Task: estimate the CCSD(T)//ωB97X-D3(BJ) result for ion-pair production in the gas phase (e + SO$_2$(OH) → SO$_2$⁺ + OH⁻ + e) (remark: not checked against measurements).
Answer: thermochemical threshold E$_{th}$(0 K) 11.60 eV

Task: estimate the HSE06-D3(BJ)//r²SCAN+rVV10 result for the reaction Fe(PMe3)* + PMe3(g) → Fe(PMe3)2* at a top Fe atom (originally bonded to 5 Cl) on FeCl$_2$ surface with (10$\bar{1}$4) orientation (1.50 nm² surface cell) (remark: not checked against measurements).
Answer: reaction energy of ligand uptake -0.82 eV

Q: What does rev-vdW-DF2 give for W substituting for one Ru atom 0.8 Å beneath the stepped Ru(10$\bar{1}$5) surface (remark: this method missed its lab check on pure metals)?
A: The formation energy of substitutional W on the Ru site (referenced to the elemental solids) is -0.29 eV and the segregation energy E$_{seg}$ with respect to the same type of site at a depth of 3.9 Å (negative if this site is favoured) is 0.06 eV.

Q: What does HSE06 give for interstitial F in C (space group Fd-3m) (in the lowest form on its migration path) (remark: depends on the cell's size; a rival form or path lies close; the same calculation in r2SCAN missed its lab check)?
A: The P$_{min}$ (q = -1, E$_F$ at VBM), lowest principal value of the elastic dipole tensor P$_{ij}$ (P > 0 for expansion) is 10.1 eV, the P$_2$ (principal elastic dipole components ordered P$_1$ ≤ P$_2$ ≤ P$_3$, positive = expansive), q = -1, E$_F$ = E$_{VBM}$ is 27.7 eV and the maximum eigenvalue of the elastic dipole tensor P$_{ij}$ for q = -1 and E$_F$ = E$_{VBM}$ (positive = expansive) is 74.9 eV.

Q: What does r²SCAN+rVV10 give for Ru/W(100) (single adatom) (remark: the slab's magnetism may be an artefact)?
A: The minimum adatom–W distance at the TS of the lowest-barrier hop is 2.35 angstrom, the height above the topmost atom of the clean surface at the saddle point of the lowest-barrier hop is 1.87 angstrom, the Bader charge at the saddle point for the most favorable hop is -0.54 e and the adatom local spin magnetic moment, magnitude, by Hirshfeld analysis at the saddle of the minimum-barrier hop is 0.80 μ_B.

Task: estimate the PBEsol ΔSCF on r²SCAN+rVV10 geometries result for a Si atom (in C2H6Si; bonded to 2 C, and to O of the surface) of the adsorbed product of the step O-SiMe2(NMe2)* + H → O-SiMe2* + HNMe2 (earlier: SiMe2(NMe2)2 binds at O-H and loses NMe2 as HNMe2) on α-cristobalite SiO$_2$(101) slab with single (Q3) silanols at a coverage of 4.9 nm⁻² (adsorbed at a surface density of 0.61 × 10¹⁴ per cm²) (remark: not checked against measurements; the product may have lower forms).
Answer: XPS chemical shift of Si 2p3/2 relative to silicon bonded to 2 N and 2 C in gaseous BDMADMS 1.05 eV

Q: What does r²SCAN-D4//PBE0-D3(BJ) give for the gas-phase reaction AsCl → As + Cl?
A: The DH_298 (bond dissociation enthalpy) is 320.6 kJ/mol.

Q: What does B3LYP-D4/C-PCM give for the second transition state in the aqueous cleavage of the Si-Si bond of SiH(OH)-SiH2 in the ring SiH(OH)(SiH2)4 (a cluster model of amorphous silicon) by OH⁻ (3 further explicit waters, etchant at 1 mol/L, direct path with no adduct; at this point: H transfer)?
A: The d(Si–Si) for the bond to the leaving group is 4.042 angstrom and the modulus of the imaginary frequency ω$_i$ is 1126 1/cm.